Computed values

When Pd7Sb (space group Fm-3m, no. 225) is calculated with PET-OMat-S (machine-learned potential), the lowest zone-center optical phonon frequency (negative if imaginary) is 34.02 cm^-1.